Calculations on an In atom (with a share of the trapped electrons; neighbours O at 2.09, 2.14 and 2.15 Å; nearest metal Ga at 2.60 Å; 1.66 Å from the defect) at an O vacancy with one H 2.1 Å away (charge -1; as H on metal; the missing O was bonded to 3 Ga; the metals nearest to the vacant site are Ga at 1.7 Å, In at 1.7 Å, Ga at 2.7 Å, Ga at 3.3 Å and Ga at 3.4 Å) in amorphous InGaO_x (In/Ga = 1/1) with LAK on r²SCAN geometries (remark: such values missed their lab check, which had only other elements; a learned potential made the glass; metals trap two of the electrons, and in HSE06 such forms are almost never as stable as charge +1; includes a lasting rearrangement of the glass) yield a ¹¹⁵In quadrupolar coupling constant C_Q of 227 MHz and an asymmetry parameter η of the electric field gradient tensor of 0.65.
Calculations on an In atom (neighbours O at 2.07, 2.14, 2.17 and 2.23 Å; H at 1.97 Å; nearest metal Zn at 3.22 Å; 1.97 Å from the defect) at an O vacancy holding one H (charge +1; as H on metal; the missing O was bonded to 2 In and 1 Ga; nearest metals In at 2.1 Å, In at 2.3 Å, Ga at 2.7 Å, Zn at 3.0 Å and Ga at 3.2 Å) in amorphous In-Ga-Zn oxide (In:Ga:Zn = 2:1:3) with LAK on r²SCAN geometries (remark: such values missed their lab check, which had only other elements; a learned potential made the glass; includes a lasting rearrangement of the glass) yield a ¹¹⁵In quadrupolar coupling constant C_Q of 220 MHz and an asymmetry parameter η of the electric field gradient tensor of 0.18.
Calculations on an In atom (bonded to 6 O; 3.57 Å from the defect) at an O vacancy (charge +2; the missing O was bonded to 1 In and 2 Ga; nearest metals Ga at 1.9 Å, In at 2.0 Å, Ga at 2.2 Å, In at 2.9 Å and Ga at 3.6 Å) in amorphous In-Ga-Zn-O (In:Ga:Zn = 2:3:1) with HSE06 on r²SCAN geometries (remark: such values missed their lab check, which had only other elements; a learned potential made the glass; includes a lasting rearrangement of the glass) yield a ¹¹⁵In quadrupolar coupling constant C_Q of 46 MHz.
Calculations on an In atom (bonded to 5 O; 3.64 Å from the defect) at interstitial H (charge +1; as a hydroxyl; nearest metals Ga at 2.2 Å, In at 2.6 Å, In at 2.6 Å, In at 2.7 Å and In at 2.7 Å) in amorphous InGaO_x (In/Ga = 3/1) with r2SCAN (remark: such values missed their lab check, which had only other elements; a learned potential made the glass) yield a ¹¹⁵In quadrupolar coupling constant C_Q of 137 MHz and an asymmetry parameter η of the electric field gradient tensor of 0.81.
With LAK on r²SCAN geometries, we obtain for an In atom (bonded to 6 O; 3.98 Å from the defect) at two interstitial H from a split H2 (charge 0; as one H on metal and a hydroxyl; the metals nearest to either H are Zn at 1.8 Å, In at 2.0 Å, Zn at 2.5 Å, In at 2.6 Å and In at 2.6 Å) in amorphous In-Zn oxide (In:Zn = 2:1) (remark: such values missed their lab check, which had only other elements; a learned potential made the glass; the sign means little, as η is near 1) a ¹¹⁵In quadrupolar coupling constant C_Q of -156 MHz.
With HSE06 on r²SCAN geometries, we obtain for an In atom (bonded to 5 O; 2.47 Å from the defect) at interstitial H (charge +1; as a hydroxyl; nearest metals In at 2.5 Å, In at 2.6 Å, In at 2.7 Å, In at 2.8 Å and In at 3.2 Å) in amorphous InZnO_x (In/Zn = 5/1) (remark: such values missed their lab check, which had only other elements; a learned potential made the glass) a ¹¹⁵In quadrupolar coupling constant C_Q of 312 MHz.
With HSE06 on r²SCAN geometries, we obtain for an In atom (bonded to 7 O; to 5 O without the defect; 2.85 Å from the defect) at interstitial H (charge +1; as a hydroxyl; nearest metals Zn at 2.5 Å, In at 2.5 Å, In at 2.8 Å, In at 2.9 Å and Ga at 2.9 Å) in amorphous In-Ga-Zn oxide (In:Ga:Zn = 3:1:2) (remark: such values missed their lab check, which had only other elements; a learned potential made the glass) a ¹¹⁵In quadrupolar coupling constant C_Q of -493 MHz.
With r²SCAN with semicore states, we obtain for an In atom (bonded to 5 O at 2.07 to 2.29 Å) in amorphous In-Ga-Zn oxide (In:Ga:Zn = 3:2:1) (defect-free, quenched sample 4) (remark: such values missed their lab check, which had only other elements; a learned potential made the glass) a ¹¹⁵In quadrupolar coupling constant C_Q of 171 MHz.
Calculations on an In atom (bonded to 5 O; to 6 O without the defect; 2.45 Å from the defect) at interstitial H (charge +1; as a hydroxyl; nearest metals In at 2.5 Å, Ga at 2.5 Å, Zn at 2.9 Å, In at 2.9 Å and In at 3.1 Å) in amorphous In-Ga-Zn-O (In:Ga:Zn = 5:1:3) with LAK on r²SCAN geometries (remark: such values missed their lab check, which had only other elements; a learned potential made the glass; includes a lasting rearrangement of the glass) yield a ¹¹⁵In quadrupolar coupling constant C_Q of 262 MHz.
With HSE06 on r²SCAN geometries, we obtain for an In atom (bonded to 6 O; 3.34 Å from the defect) at interstitial H (charge -1; as H on metal; nearest metals In at 1.9 Å, In at 1.9 Å, Ga at 2.3 Å, In at 3.2 Å and Ga at 3.3 Å) in amorphous InGaO_x (In/Ga = 2/1) (remark: such values missed their lab check, which had only other elements; a learned potential made the glass; usually not the lowest form at this charge) a ¹¹⁵In quadrupolar coupling constant C_Q of 179 MHz.
With r2SCAN, we obtain for an In atom (bonded to 4 O and 1 H; to 5 O without the defect; 1.96 Å from the defect) at interstitial H (charge -1; as H on metal; nearest metals In at 1.9 Å, In at 2.0 Å, In at 2.9 Å, In at 3.3 Å and In at 3.4 Å) in am-In2O3 (remark: such values missed their lab check, which had only other elements; a learned potential made the glass; the structure isn't a minimum in HSE06; usually not the lowest form at this charge; the sign means little, as η is near 1) a ¹¹⁵In quadrupolar coupling constant C_Q of 218 MHz and an asymmetry parameter η of the electric field gradient tensor of 0.91.
With LAK on r²SCAN geometries, we obtain for an In atom (bonded to 6 O; 2.76 Å from the defect) at interstitial H (charge -1; as a hydroxyl; nearest metals In at 2.6 Å, In at 2.6 Å, In at 2.7 Å, In at 2.8 Å and In at 3.1 Å) in amorphous In-Ga-Zn-O (In:Ga:Zn = 10:1:1) (remark: such values missed their lab check, which had only other elements; a learned potential made the glass; it may ionize in a larger cell; metals trap two of the electrons, and in HSE06 such forms are almost never as stable as charge +1) a ¹¹⁵In quadrupolar coupling constant C_Q of -102 MHz.